Calculated properties

Ir4Pd4GeSi7 (Pm) by DFT (r2SCAN) => unit-cell parameter a 6.099 angstrom, b-axis length 3.528 angstrom, c 10.96 angstrom, density 10.31 g/cm³, ⟨d_NN⟩ 2.412 angstrom, angle between the a and c axes of the conventional cell 90.43 degrees
TaAs (I41md), (001) biaxial strain, ε_∥ = +1.6%, ε_⊥ = 0 by PET-OMat-S (machine-learned potential) => min. optical phonon freq. at Γ (imag. as negative) 117.9 cm^-1